First-principles data

| Crystal | Theory | Remark | k_edge per path for hopping along the step foot (T = 25 °C) [s⁻¹] | k_edge per path for hopping along the step foot (T = 100 °C) [s⁻¹] | k_edge per path for hopping along the step foot (T = 250 °C) [s⁻¹] | k_edge per path for hopping along the step foot (T = 400 °C) [s⁻¹] |
|---|---|---|---|---|---|---|
| single Al adatom at a B-type step on Al(111) with Mg in every other edge site | transition-state theory on PBEsol with r2SCAN+rVV10's prefactor | the same calculation in r2SCAN+rVV10 missed its lab check on barriers; the added element's arrangement is assumed | 23000 | 1.1e+06 | 8.2e+07 | 9.2e+08 |
| single Al adatom at a square-microfacet (A-type) step on the Ag(111) surface | transition-state theory on RPBE with r2SCAN+rVV10's prefactor | the same calculation in r2SCAN+rVV10 missed its lab check on barriers; the adatom is metastable, as it's lower once it enters or rearranges the surface | 1.2e+06 | 2.6e+07 | 9e+08 | 6.4e+09 |
| single Nb adatom at a close-packed step of Cu(100) | transition-state theory on RPBE with r2SCAN+rVV10's prefactor | the same calculation in r2SCAN+rVV10 missed its lab check on barriers; the adatom is metastable, as it's lower once it enters or rearranges the surface; functionals disagree on its spin | 2e+07 | 2.1e+08 | 3.1e+09 | 1.4e+10 |
| isolated Ag atom adsorbed at the B-type ledge of Ru(0001) (triangular microfacet geometry) | transition-state theory on PBEsol | the same calculation in r2SCAN+rVV10 missed its lab check on barriers | 86000 | 2.5e+06 | 1.2e+08 | 9.8e+08 |
| a single Nb adatom at a B step (with a triangular microfacet) of Ti(0001) | transition-state theory on r2SCAN+rVV10 with PBEsol's prefactor | this method missed its lab check on barriers; the adatom is metastable, as it's lower once it enters or rearranges the surface | 1.5e+06 | 2.7e+07 | 7.5e+08 | 4.7e+09 |
| single Au adatom at a square-microfacet (A-type) step on the Pt(111) surface | transition-state theory on PBEsol | the same calculation in r2SCAN+rVV10 missed its lab check on barriers | 920 | 74000 | 1.1e+07 | 1.8e+08 |
| a single Ag adatom at an A step (with a square microfacet) of Zn(0001) | transition-state theory on PBEsol with r2SCAN+rVV10's prefactor | the same calculation in r2SCAN+rVV10 missed its lab check on barriers | 1e+08 | 7.6e+08 | 7.4e+09 | 2.6e+10 |
| a single Sb adatom at an A step (with a square microfacet) of Re(0001) | transition-state theory on r2SCAN+rVV10 | this method missed its lab check on barriers | 0.0020 | 2.3 | 7000 | 610000 |
| isolated Fe atom adsorbed at the B-type ledge of Hf(0001) (triangular microfacet geometry) | transition-state theory on r2SCAN+rVV10 with PBEsol's prefactor | this method missed its lab check on barriers; the adatom is metastable, as it's lower once it enters or rearranges the surface; functionals disagree on its spin; the slab's magnetism may be an artefact | 6.3e+08 | 3.5e+09 | 2.5e+10 | 7.4e+10 |